Simulation summary

[B2GP-PLYP-D3(BJ)//ωB97X-D3(BJ)] gas-phase HfH2Cl2 fragmenting into HfHCl2 and atomic hydrogen (remark: not checked against measurements): bond cleavage energy at 0 K = 3.23 eV
[PBEsol ΔSCF on r²SCAN+rVV10 geometries] amorphous SiO2 with 4.1 Si-CH3 groups/nm², O atom (in C11H20O2; bonded to C, and to Si of the surface; accepting an H bond from O) of reacted 2,2,6,6-tetramethyl-3,5-heptanedione (enol) (turned into C12H23O2 (with CH3 from the slab, on Si)), adsorbate coverage of 0.34 per nm² (remark: not checked against measurements; one small patch, and a learned potential made the glass; other products may be lower): core-level O 1s binding-energy shift (relative to O bonded to C in gaseous Hthd) = 0.13 eV
[r2SCAN] amorphous In-Ga oxide (In:Ga = 3:1), In atom (bonded to 6 O at 2.08 to 2.37 Å) (the higher in coupling of 2 such), defect-free, quenched sample 3 (remark: such values missed their lab check, which had only other elements; a learned potential made the glass; the sign means little, as η is near 1): ¹¹⁵In NQCC (C_Q) = 221 MHz, quadrupolar asymmetry parameter η_Q = 0.95
[r²SCAN on HSE06 geometries] alpha-Al2O3, carbon on the oxygen site adjacent to nitrogen on the oxygen site, q = 0, S = 1/2, approximately C1 symmetry: combined contribution of all aluminum atoms to the net spin magnetisation = 0.13 electrons, combined contribution of all carbon atoms to the net spin magnetisation = 0.62 electrons, combined contribution of all nitrogen atoms to the net spin magnetisation = 0.08 electrons, combined contribution of all oxygen atoms to the net spin magnetisation = 0.16 electrons
[r²SCAN+rVV10] ytterbium-doped zinc blende GaN, 25 at.% on the cation sublattice, unstressed, disorder represented by a single Ga36Yb12N48 quasirandom cell: average Bader charge per Ga atom = 1.62 e, average Bader charge per Yb atom = 1.91 e, average Bader charge per N atom = -1.69 e
[PBEsol on r²SCAN geometries] Al3Sc (space group No. 221), rhodium on the scandium site (remark: not checked against measurements): heat of solution of rhodium (references: bulk Rh and bulk Sc) = 1.02 eV
[r²SCAN + 3- and 4-phonon and isotope scattering] 3C-SiC (space group F-43m) (remark: not checked against measurements): average phonon scattering rate at 2 THz and 300 K = 1.8 ns⁻¹, average phonon scattering rate at 3 THz and 300 K = 10 ns⁻¹, average phonon scattering rate at 4 THz and 300 K = 7.8 ns⁻¹, average phonon scattering rate at 6 THz and 300 K = 26 ns⁻¹, average phonon scattering rate at 8 THz and 300 K = 28 ns⁻¹, average phonon scattering rate at 12 THz and 300 K = 100 ns⁻¹
[r²SCAN+rVV10] tetragonal (P42/nmc) ZrO2 with uncompensated vacancies on 1.56% of the O sites, clamped to the polar phase's (001) plane at -2% biaxial strain, in its own lowest orientation, Zr32O63 cell (remark: not checked against measurements): shortest pseudocubic lattice parameter = 4.960 Å, intermediate pseudo-cubic cell parameter = 5.118 Å, longest pseudocubic lattice parameter = 5.165 Å
[CCSD(T)//PBE0-D3(BJ)] gas-phase reaction GaMe2Cl + H2O → GaMeCl(OH) + CH4 (remark: not checked against measurements; the barrier from the reactants' complex may be much higher): one-step barrier height in enthalpy at 298 K with respect to the free reactants = 63.1 kJ/mol
[r2SCAN] a-InGaZnO4 cooled at a rate of 270 × 10¹² K/s, In atom (bonded to 5 O; to 6 O without the defect; 3.03 Å from the defect) at an O vacancy holding one H (charge +1; as H on metal; the missing O was bonded to 2 In and 2 Zn; nearest metals Zn at 1.7 Å, Zn at 2.0 Å, In at 2.1 Å, In at 3.0 Å and In at 3.5 Å) (remark: not checked against measurements; a learned potential made the glass; without the cell's charged background, about 0.2 eV higher per unit of positive charge; with the core hole its sign may differ): initial-state indium 1s core-electron binding energy minus its mean value in the film without defects = 0.22 eV, defect-induced initial-state shift in the In 1s binding energy of the same atom = 0.47 eV
[HSE06] rhombohedral GeTe, carbon on the tellurium site: closest carbon–germanium distance, charge state -2 = 2.06 Å, Δr(C) from the lattice site, q = -2 = 0.58 Å
[r2SCAN] monoclinic ZrO2 (space group P21/c), Hg on Zr's site, net spin 1 μB at charge +1 and 0 μB at charge 0, in a metastable form at charge +1 (remark: this method missed its lab check): ε(+1/0) − E_v = 0.47 eV, E_c − ε(+1/0) = 3.69 eV
[transition-state theory on r²SCAN+rVV10] bare Ru(0001), reaction Ta(NMe2)5 → Ta(NMe2)4* + NMe2* (Ta(NMe2)5 = pentakis(dimethylamido)tantalum) at a full inhibitor layer of acetic acid (bound by AcOH → C2H3O2* + ½ H2; 7.6 per nm²), less one molecule per cell,, 1.57 nm² cell, gas at 10 Pa (remark: not checked against measurements; a surface atom is drawn up, over an unknown barrier; from a constrained structure, not a true saddle; with estimated vibrations): log₁₀ of the Arrhenius prefactor for the surface reaction starting from the adsorbed state, in s⁻¹, at 250 °C = 9.0, log10 of the surface reaction rate constant relative to the adsorbed state, k in s⁻¹, T = 250 °C = -55.9
[r²SCAN on PBEsol geometries] Mo (space group No. 229), Mo on an interstitial site at the 1/2⟨111⟩ dislocation of screw character, 1/2⟨111⟩ dislocation, line along ⟨111⟩, one defect every 8.1 Å along the dislocation (remark: this method missed its lab check in other metals; may not be converged with the cell's size): binding energy to the dislocation (positive = attractive) = 2.82 eV
[r²SCAN+rVV10] single gold adatom at an A-type step, with its square microfacet, on Cu(111) (remark: this method missed its lab check on barriers): E_a for hopping on the upper terrace = 0.070 eV, hop barrier for an adatom attached at the step's foot, moving along the step = 0.308 eV, energy barrier for an adatom at the upper step edge to hop down to the lower terrace = 0.487 eV, Ehrlich–Schwöbel barrier via hopping (saddle-point energy at the step minus that on the terrace) = 0.375 eV, step-descent barrier by exchange, from the upper step edge = 0.312 eV, Ehrlich–Schwoebel barrier for exchange (step-descent saddle energy minus terrace saddle energy) = 0.200 eV
[PBEsol + Boltzmann transport with a constant mean free path] AlLu (space group No. 57), at the r2SCAN equilibrium geometry, lattice constants ordered c < a < b (remark: the same calculation in r2SCAN missed its lab check; the mean Hall coefficient's sign depends on the scattering that is assumed): Hall carrier density at 295 K from the absolute value of the average Hall coefficient = 30.9 ×10²² cm⁻³, Hall mobility per nm of mean free path at 295 K = 0.0964 cm2/V·s
[B3LYP-D4/C-PCM] intermediate in the aqueous oxidation of the Si-Si bond of SiH2(OH)-SiH2F (a cluster model of silicon) by H2O2, 3 further explicit waters, etchant at 1 mol/L, multistep oxidation; at this point: with the bond whole: d(Si–Si) for the bond to the leaving group = 2.353 Å
[HSE06 (relaxed in HSE06)] absorbed moisture (a single H2O, molecular or as two -OH groups) in amorphous indium-gallium-zinc oxide with a metal atom ratio of 3:1:1, at a site beside a void where it rests at charge 0 as two hydroxyls, with O bonded to Ga at 1.89 Å, In at 2.23 Å, and O bonded to Ga at 1.97 Å, In at 2.23 Å (remark: a learned potential made the glass; not checked against measurements, and a related check on crystals missed; one site in one model): energy difference ΔE (two hydroxyls minus intact molecule) = -0.23 eV
[a collision-limit estimate on ωB97M-V//PBE0-D3(BJ) with Lindemann falloff] gas-phase reaction SiI3N(C(CH3)(NCH3))(CH3) → SiI2N(C(CH3)(NCH3))(CH3) + I (remark: not checked against measurements): lg(k_upper / s⁻¹) at 300 °C, 100 Pa of N2 = -6.2
[rev-vdW-DF2//r²SCAN+rVV10] initially bare bixbyite-type In2O3(111) after O → 2 F exchange at 6.8 O sites per nm², simulation cell with a 1.78 nm² cross-section parallel to the surface (remark: a rebuilt layer, which a real surface needn't reach): vacuum potential energy step change from the unmodified surface, relative to the deep-slab potential = 0.83 eV
[ωB97M-V/SMD//B3LYP-D4] aqueous cleavage of the Si-H bond of SiH-H on an edge of a ten-atom cage cut from silicon and capped with H, as on a (100) face (a cluster model of silicon) by water, pure water, 3 explicit water molecules added, direct reaction, no adduct formed (remark: this method missed its lab check; the change with temperature is unreliable): Gibbs free energy of activation ΔG‡ at 80 °C for the greatest climb from the reactants or any previously reached minimum = 143.9 kJ/mol, log10 of the per-bond transition state theory rate in s⁻¹ at 80 °C in pure H2O = -8.4, Gibbs free energy of activation ΔG‡ at 160 °C for the greatest climb from the reactants or any previously reached minimum = 158.5 kJ/mol, log10 of the per-bond transition state theory rate in s⁻¹ at 160 °C in pure H2O = -6.2
[r²SCAN-D4//ωB97X-D3(BJ)] gas-phase dissociative ionization e⁻ + Ta(SiMe3)Cl4 → TaCl4 + SiMe3⁺ + 2 e⁻ (remark: not checked against measurements): thermodynamic threshold energy at 0 K = 8.29 eV
[PBEsol] tetragonal (P42/nmc) HfO2 with Ti on 6.25% of the cation sites, clamped to the polar phase's (001) plane at -3% biaxial strain, in its own lowest orientation, one quasi-random Hf30Ti2O64 cell (remark: not checked against measurements; the tetragonal cell is distorted, and is tetragonal only on average): average high-frequency dielectric constant ε_∞ = 5.21
[r²SCAN on r²SCAN+rVV10 geometries] β-Si3N4(0001) with 6.0 NH2 and 6.0 NH per nm², Cl atom (bonded to Si; one of 2 alike) of intact adsorbed SiCl4, coverage 0.67 per nm²: atoms-in-molecules (AIM) charge on Cl in the ground state = -0.74 e, final-state partial charge on Cl from Bader analysis, including the charge of the core hole = 0.02 e, ΔN_Bader of the adsorbate (core-hole state minus ground state, overestimates charge transfer) = 0.12, max–min spread in initial-state Cl 2p3/2 chemical shifts among like atoms = 0.06 eV